Calculated properties

| Formula | Space group | System | Theory | Remark | Formation energy per atom [eV per atom] |
|---|---|---|---|---|---|
| Pt5Zn3 | Cmmm | - | r2SCAN meta-GGA | - | -0.49 |
| Hf3NiO | #63 | - | GAM | doubtful: it includes the strain energy of another functional's geometry | -1.02 |
| KAgC2 | #131 | - | r2SCAN meta-GGA | - | 0.29 |
| Zr3O | P6322 | - | RPA@r2SCAN | - | -1.48 |
| ordered GeS0.25Se0.25Te0.5 | #42 | - | vdW-DF-cx | - | -0.21 |
| In2Ga5Bi7 | R3m | - | DFT (PBEsol) | - | 0.07 |
| BaZn2 | #15 | - | PBEsol+D3 | doubtful: it includes the strain energy of another functional's geometry | -0.12 |
| Ni2PtMn | #47 | - | MACE-MPA-0 (machine-learned potential) | - | -0.13 |
| Ba3ScRu2O9 | #164 | - | TM | doubtful: it includes the strain energy of another functional's geometry | -2.40 |
| Au2CdSnS4 | #121 | - | PBEsol+D3(BJ) | - | -0.24 |
| BaPdCl6 | #166 | - | rev-vdW-DF2 | - | -1.36 |
| V2CO | P63/mmc | - | DFT (PBEsol) | - | -1.28 |
| Sr2YO3 | #164 | ordered, space group P3m1, 17% unlike pairs | HSE06 hybrid DFT | doubtful: it includes the strain energy of another functional's geometry | -2.76 |
| NaFeClBr3 | #1 | - | r2SCAN meta-GGA | doubtful: it includes the strain energy of another functional's geometry | -1.23 |
| MnFe2Pt2Co5 | #99 | - | DFT (PBEsol) | - | 0.01 |
| Cs2ScI5 | P4/mmm | - | rSCAN | doubtful: it includes the strain energy of another functional's geometry | -1.76 |